Simulation summary

formula & space group & case & method & remark & result \\
\hline
Fr2ScTlBr6 & Fm-3m & neutral Tl interstitial, 30-atom cell & r²SCAN+D3(BJ)-ATM & - & net spin moment of the cell 1 μB; largest spin moment on one atom 0.262 μB \\
Al1 Co1 Mn2 & F-43m & substitutional indium impurity at the cobalt site (In(Co)), substituted fraction x = 1/8 & AM05 & doubtful & net spin moment of the cell 52.08 μB; largest spin moment on one atom 3.246 μB \\
Fr5AuBr4 & Fmmm & Se substituting for Br (site 2 of 2), 1 in 12 & DFT-r2SCAN & - & net spin moment of the cell 1 μB \\
ordered Sc0.75In0.25N & Cmmm & neutral scandium monovacancy (V(Sc)) (site 2 of 3), 32-atom supercell & DFT-PBEsol & doubtful: the moment doesn't fit the electron count, so bands are partly filled on this k-mesh & net spin moment of the cell 1.594 μB; largest spin moment on one atom 0.166 μB \\
Ag2 Fe1 Ir3 Rh10 & Pmm2 & well-separated dopants & DFT-PBEsol & doubtful & net spin moment of the cell 3.631 μB \\
Cd1 Ga1 In1 O4 & Cm & substitutional silver impurity at the cadmium site (Ag(Cd)), substituted fraction x = 1/4 & MGGAC & doubtful: the run may have ended in a false, metastable or unconverged electronic or spin state & net spin moment of the cell 0.948 μB \\
F1 Na1 Ni1 O4 S1 & C2/c & substitutional lithium impurity at the sodium site (Li(Na)), substituted fraction x = 1/4 & DFT-PBEsol & not the ground state & net spin moment of the cell 8 μB; largest spin moment on one atom 1.637 μB \\
ordered In0.5Al2.5N2As & R3 & neutral arsenic monovacancy (V(As)) (next to 3 Al and 1 In), 48-atom supercell & DFT-r2SCAN & - & net spin moment of the cell 1 μB; largest spin moment on one atom 0.195 μB \\